Simulation summary

Task: estimate the DFT (LDA) result for a sheet of mercuric bromide (No. 164) (layer count 4).
Answer: IP 7.12 eV

Task: estimate the DFT-PBEsol result for the (100) surface of MgCd2S3 (Cmc21) (6.1 Å film).
Answer: IP 6.31 eV

Task: estimate the HISS result for the ordered Cd0.6Zn0.4S(100) surface (No. 5) (t_film = 8.9 Å).
Answer: IP 7.07 eV

Q: What does DFT-HSE06 give for the ordered K0.2Na0.8I(100) surface (No. 139) (t_film = 9.3 Å)?
A: The IP is 6.15 eV.

Task: estimate the rev-vdW-DF2 result for a sheet of ordered GaSe0.5S0.5 (No. 160) (layer count 2) (remark: doubtful).
Answer: IP 5.65 eV

Task: estimate the TASK result for the (110) surface of Ti2RuNiSb2 (I-42d) (4.2 Å film).
Answer: IP 3.83 eV

Task: estimate the DFT (LDA) result for the BaMgO2(010) surface (No. 62) (t_film = 6.9 Å) (remark: doubtful: the cells may differ in a second way, such as a distortion that only some of them made, so their differences needn't come from the stated change).
Answer: IP 4.54 eV

Task: estimate the DFT-HSE06 result for the (010) surface of CaAg2GeF8 (Cmmm) (7.6 Å film).
Answer: IP 7.75 eV